Calculated properties

Task: estimate the harmonic transition-state theory on rev-vdW-DF2 result for the elementary step cyclo[CH(CH2CH3)CH2CH2CH2CH2]* → cyclo[C(CH2CH3)CH2CH2CH2CH2]* + H* on the Rh(100) surface (remark: this method missed its lab check on barriers).
Answer: 200 °C forward rate constant, log10(k/s⁻¹) 7.0, 300 °C forward rate constant, log10(k/s⁻¹) 8.0, 400 °C forward rate constant, log10(k/s⁻¹) 8.7, common logarithm of the rate constant of the back reaction in s⁻¹ per site, at 300 °C and unit coverages 7.5 and base-10 logarithm of the reactive sticking coefficient at 300 °C -0.9

Task: estimate the r2SCAN molecular dynamics result for a recoiling N atom in BN [F-43m] (bonded to 4 B, 184-atom cell at 0 K, kicked along [0.32 -0.48 1], 26° from pointing at a bonded neighbour, on a line that passes 0.6 Å from the N atom 4.4 Å ahead, one trajectory after a recoil of 56.3 eV).
Answer: PE at 2.43 fs, referenced to the perfect lattice 11.80 eV, PE at 3.7 fs, referenced to the perfect lattice 21.25 eV, PE at 5.16 fs, referenced to the perfect lattice 18.37 eV, PE at 8.13 fs, referenced to the perfect lattice 22.38 eV, PE at 11.37 fs, referenced to the perfect lattice 30.69 eV and PE at 17.13 fs, referenced to the perfect lattice 35.21 eV

Q: What does rev-vdW-DF2 give for clean RuO2(110) with adsorbed CO (non-dissociative adsorption, θ = 0.85 nm⁻²)?
A: The shortest interfacial C-Ru bond, adsorbate C to substrate Ru is 1.90 Å.

Task: estimate the PBEsol on HSE06 geometries result for Re on Al's site in wurtzite AlN [P63mc] (charge +2, spin 1, about C3v symmetry, nucleus: Al with 4 N at 1.86 to 1.95 Å, 3.19 Å from the atom with the most spin, mean of 6 alike).
Answer: ²⁷Al quadrupolar coupling constant 7.66 MHz and net unpaired spin inside the atomic Voronoi polyhedron 0.012 electrons

Task: estimate the RPBE result for Pd at the Cu(111)/Ta-terminated rock-salt TaN(111) coincidence interface (area per solute 0.72 nm², supercell with 13:9 surface cells, rotation angle 13.9°, in-plane strains in TaN of -2.3% and -2.3%) (remark: the same calculation in r2SCAN missed its lab check; an idealized interface, with no sites tried inside the TaN; the partner has distorted; the conductor would break within itself first).
Answer: Δ(2γ_int) per solute atom in the Rice-Wang model, solute on the TaN fracture surface (negative = embrittling) -0.84 eV

Q: What does r2SCAN meta-GGA give for an O atom (bonded to 1 In and 2 Ga at 1.83 to 2.22 Å) in a-InGaZnO (In:Ga:Zn = 1:3:2) (defect-free quenched configuration #8) (remark: such values missed their lab check; a learned potential made the glass)?
A: The ¹⁷O quadrupolar coupling constant C_Q is 4.63 MHz and the asymmetry parameter of the nuclear quadrupole interaction is 0.85.

Task: estimate the rev-vdW-DF2 result for BH2 adsorbed on the Ru(0001) surface precovered with 11.8 × 10^14 O atoms/cm² (slab area 1.02 × 10⁻¹⁴ cm² per cell) (remark: this method missed its lab check on clean surfaces).
Answer: formation energy referenced to gas-phase BH3 and H2 -1.38 eV and change in adsorption energy relative to the clean surface (positive = weaker binding) 0.92 eV

Q: What does r2SCAN meta-GGA give for a freestanding 0.48-nm-diameter nanowire oriented along the [001] direction of NW2 [I41/amd] (12 atoms/cell, cell formula W8N4) (remark: magnetic here, unlike the bulk, perhaps spuriously; functionals differ widely on its moments; another spin state competes)?
A: The maximum atomic magnetic moment is 0.31 Bohr magnetons, the lowest site magnetic moment (largest moment taken as positive) is -0.30 Bohr magnetons and the sum of local magnetic moments per 12-atom cell is 0.01 Bohr magnetons.

Q: What does r2SCAN-D4//ωB97X-D3(BJ) give for the gas-phase oxidative addition IrCl3 + SiH2Cl2 → Ir(SiH2Cl)Cl4 (remark: the same calculation in ωB97M-V missed its lab check on transition metals' reaction enthalpies; a species has a lower, rearranged form; strong spin-orbit coupling is left out; an atom bridges the metal and another atom in the product)?
A: The ΔH of reaction at 298 K is -46.3 kJ/mol.

Q: What does r2SCAN meta-GGA give for La on Hf's site next to N on O's site in HfSiO4 [I41/amd] (in its lowest form at each charge) (remark: not checked against measurements)?
A: The Ω_rel at q = 0 is 20.0 Å³.

Task: estimate the HSE06 on r2SCAN geometries result for an O atom (bonded to 3 Ga at 1.80 to 1.95 Å) in Ga2O3 (amorphous) (defect-free quenched configuration #7) (remark: such values missed their lab check; a learned potential made the glass; the sign means little, as η is near 1).
Answer: ¹⁷O quadrupolar coupling constant C_Q 4.95 MHz

Q: What does rev-vdW-DF2 give for the reaction Ti(CH3)Cp2* → TiCp2* + CH3* on N/Ti-terminated TiN(100) (remark: this method puts whole depositions too far uphill)?
A: The energy of reaction with all species adsorbed separately is 0.78 eV.

Task: estimate the HSE06 hybrid DFT result for near-interfacial V_O (F added) in HfO2/Si(001) (depth 1.1 Å into a-HfO2 above interface 1, the upper Si(001) face) (remark: one site in one model; one charge is only metastable; includes a wider rearrangement of the stack; this method missed its lab check).
Answer: (+1/0) charge transition level above the Si VBM 1.83 eV

Task: estimate the HSE06 hybrid DFT result for a vacant N site near the interface of SiO2 on both polar faces of Al0.25Ga0.75N (3.9 Å into the Al0.25Ga0.75N from interface 1, the metal face, (0001), of Al0.25Ga0.75N against SiO2, at a site bonded to 2 Al + 2 Ga) (remark: one site in one model; includes a wider rearrangement of the stack; not converged with the cell's size; an unsure charge correction; this method missed its lab check).
Answer: configuration coordinate displacement ΔQ for the +3/+1 transition 7.6 amu^½ Å

Task: estimate the r2SCAN meta-GGA result for Ba_{B} in cubic AsB [F-43m].
Answer: Q_Bader(Ba), q = +1 1.07 e, Q_Bader(Ba), q = 0 1.06 e and Q_Bader(Ba), q = -1 1.05 e

Task: estimate the rev-vdW-DF2//r2SCAN+rVV10 result for the reaction Co* + 2 Cl* + CH3OH(g) → CoCl(OCH3)(g) + HCl(g) at the added Co atom (originally bonded to 4 Cl) on CoCl2(10-14) with one added CoCl2 unit (1.49 nm² cell) (remark: r2SCAN+rVV10 missed its lab check on which materials etch; its electronic state is in doubt).
Answer: energy of the overall reaction per atom removed 1.77 eV

Q: What does transition-state theory with Eckart tunneling on ωB97M-V//ωB97X-D3(BJ) give for MoI4 + (CH3)3CNH2 → Mo((CH3)3CNH)I3 + HI (protonolysis, gas phase) (remark: this method missed its lab check on rates)?
A: The log10 P_rxn (per collision, T = 100 °C, high-pressure limit) is -11.4, the log10 P_rxn (per collision, T = 200 °C, high-pressure limit) is -10.3, the log10 P_rxn (per collision, T = 300 °C, high-pressure limit) is -9.5 and the log10 P_rxn (per collision, T = 400 °C, high-pressure limit) is -8.9.

Task: estimate the PBE0-D3(BJ)/SMD//B3LYP-D4 with 12 explicit outer waters result for the reaction [Fe(H3SiO4)(H2O)5]⁺ + H3SiO4⁻ ⇌ [Fe(H3SiO4)2(H2O)4] + H2O in water (ligand, in any protonation state: silicate) (remark: the same calculation in ωB97M-V/SMD missed its lab check; the method's mean absolute error on like measurements is 3.3 log units).
Answer: log₁₀ K_bind (25 °C) 4.4

Q: What does r2SCAN meta-GGA give for Ir at the Mo(001)/TiN(001) coincidence interface (solute at the most open of the Mo sites, 0.79 nm² of interface per solute, matching 8:9 surface unit cells, rotated 45°, TiN at -0.7% and -0.7% strain) (remark: not checked against measurements; an idealized interface, with no sites tried inside the TiN)?
A: The energy change on moving the solute from a substitutional site in bulk Mo to the segregation site is 0.16 eV.

Q: What does r2SCAN+rVV10 give for the reaction GeCl3* → GeCl2* + Cl* (decomposition of an adsorbed fragment; the group's Cl moves to a surface Ge atom that is two bonds from its site, and its Ge atom bonds to a surface Ge atom that is two bonds from its site) at the two atoms of one dimer (Ge-GeCl3 and Ge-Cl) on clean Ge(001)-(2×1) apart from the reaction site (slab model with a 2.56 nm² lateral cell) (remark: this method missed its lab check on barriers; a higher saddle may lie on the way; a state with two lone dangling bonds may have a lower, spin-polarized form; other bonds change too)?
A: The activation barrier is 0.89 eV and the backward reaction barrier is 1.02 eV.

Q: What does RPBE give for the N_{Se}–O_{Se} pair in 2H-Se2W [P63/mmc] (2H polytype, at the measured lattice, charge -1, C3v symmetry, local vibrational mode: the 2nd highest of 5, 2-fold degenerate)?
A: The harmonic frequency is 539 cm⁻¹.

Task: estimate the r2SCAN meta-GGA result for rhenium diffusing interstitially in Ni3Si [Pm-3m].
Answer: Q_B(Re, TS) from Bader charge analysis -0.64 e, local magnetic moment on Re in the transition state 0 Bohr magnetons, relaxation volume ΔV_rel at the transition state 28.4 Å³, d_min(Re-Ni) at the TS 2.14 Å and d_min(Re-Si) at the TS 2.30 Å

Task: estimate the binary-encounter-Bethe (BEB) theory on G0W0 levels//ωB97X-D3(BJ) result for gaseous Al(SH)2 (name: bis(sulfanyl)aluminium) (remark: not checked against measurements).
Answer: E(σ_max) for electron-impact ionization 56 eV

Q: What does PBEsol ΔSCF on r2SCAN+rVV10 geometries give for a surface O atom (bonded to H and 2 Zr; 0.1 Å below the adsorbate-free surface's top heavy atom) beside reacted MeOH (split into CH3O (on Zr) and H (on O)) on bare monoclinic ZrO2(001) (coverage 0.93 per nm²) (remark: its lab check passed, but had no case like this; the surface is metastable, as it has a lower form; other products may be lower)?
A: The E_B(O 1s) (adsorbate-free surface E_vac = 0, calibrated to one experimental line) is 536.99 eV and the binding energy offset of the oxygen 1s photoemission peak from the substrate's own peak is 1.18 eV.

Q: What does r2SCAN molecular dynamics give for the recoil ejection of SiCl from the surface of reconstructed a-Si3N4 surface with NH2 and NH groups, further modified with 0.9 HCl per nm² (31.97 eV recoil of SiCl as a whole along the outward surface normal, 3 Si-N bonds to the surface, Si 2.31 Å below the highest atom, 1.16 nm² cell, 0 K, single trajectory, departing fragment = kicked atoms plus any ligands still attached, minus any atoms that broke away) (remark: a learned potential made the glass)?
A: The maximum force holding the departing fragment back is 9.85 eV/Å and the upward displacement of the departing fragment at the peak retarding force is 0.96 Å.

Task: estimate the rev-vdW-DF2 result for an ordered monolayer of the carboxylic acid C7HF5O2 (R-COOH → RCOO* + ½ H2, R = pentafluorophenyl) on clean RuAl(110) surface (areal density 3.99 nm⁻², 2-molecule supercell) (remark: not checked against measurements; r2SCAN+rVV10's magnetism here may be an artefact).
Answer: SAM formation energy per molecule vs the unfunctionalized surface and gas-phase precursor (negative if exothermic) -1.81 eV, ΔE_rxn per unit area (vs uncoated surface + gas, negative if exothermic) -7.2 eV/nm² and Φ_bare 4.94 eV

Task: estimate the r2SCAN meta-GGA result for Cl substituting for Si at the coincidence interface of B20 CoSi(001) with TiN(001) (most stable site, one solute atom per 0.77 nm², matched at 4:9 surface cells, rotated by 0°, TiN strained by -2.4% and -2.4%) (remark: an idealized interface, with no sites tried inside the TiN; r2SCAN probably overstates its magnetism; the host has moments that may be an artifact; the interface was relaxed in a higher electronic state).
Answer: minimum Cl-Co distance from the solute 2.12 Å, minimum Cl-Ti distance from the solute 2.31 Å, minimum Cl-N distance from the solute 2.73 Å, Bader charge of solute Cl -0.65 e and Voronoi cell volume of the Cl solute 13.9 Å³

Task: estimate the RPBE//r2SCAN+rVV10 result for the reaction Zr(tfac)* + F* + Htfac(g) → Zr(tfac)2* + HF(g) (tfac = trifluoroacetylacetonate) at a top Zr atom (originally bonded to 6 F) on (100) crystal plane of beta-phase ZrF4, as a surface (periodic surface cell, 1.54 nm² in area) (remark: not checked against measurements; a state may be metastable; crowded by its periodic images).
Answer: ligand uptake energy (negative = exothermic) 1.28 eV

Task: estimate the transition-state theory on HSE06-D3(BJ)//r2SCAN+rVV10 with a ωB97M-V cluster correction result for the reaction OH* + phenol → OPh* + H2O (surface group's replacement) on low-cristobalite SiO2(101) carrying 4.9 single (Q³) SiOH groups per 100 Å² (simulation box cross-sectional area: 1.63 nm2) (remark: not checked against measurements).
Answer: log10 of the reaction rate per free site (s⁻¹) from the gas phase at 1 Torr and 200 °C -6.4, log10 of the reaction rate per free site (s⁻¹) from the gas phase at 1 Torr and 300 °C -5.3, log10 of the reaction rate per free site (s⁻¹) from the gas phase at 1 Torr and 400 °C -4.5, log10(k/s⁻¹) from the adsorbed state at 100 °C -8.5, log10(k/s⁻¹) from the adsorbed state at 200 °C -4.1 and log10(k/s⁻¹) from the adsorbed state at 300 °C -1.3

Q: What does r2SCAN ΔSCF give for an O atom (bonded to 3 Al at 1.74 to 1.90 Å; 3.6 Å into the amorphous Al2O3 from the electrode's outer plane) in a stack of amorphous Al2O3 between TaN(001) electrodes (remark: atoms' shifts narrowly missed their lab check; one small model of the interface; the stack has a lower, rebuilt form; the shift's zero is unsure by a few tenths of an eV)?
A: The ΔE_B(O 1s) relative to the a-Al2O3 average taken 3–5.5 Å from the metal electrode is -0.38 eV.

Q: What does PBEsol on r2SCAN geometries give for La on W's site in W [Pm-3n] (the lowest of the inequivalent sites) (remark: not checked against measurements)?
A: The solution energy of La relative to bulk La is 4.42 eV.

Task: estimate the PBEsol on r2SCAN+rVV10 geometries result for an unsupported (0001) nanosheet of 6 cation layers taken from the wurtzite polymorph of GaN (P6_3mc) (2×2 supercell, 4 NH2⁻ adsorbed on the positive surface and as many H⁺ on the negative surface per 35 Å² cell) (remark: not checked against measurements; unsure, as the film's gap is nearly or fully closed in r2SCAN+rVV10; includes the effect of the field from its faces' net charge).
Answer: slab energy in excess of the bulk crystal and free NH3 at 0 K, divided by the total area of both surfaces 0.516 J m-2, relative energy (bulk P63mc wurtzite plus free NH3 at 0 K set to zero) 94.3 meV per cation and adsorption energy ΔE_ads of NH3 on the bare slab, normalized per pair of surface charges added (negative if stabilizing) -2.816 eV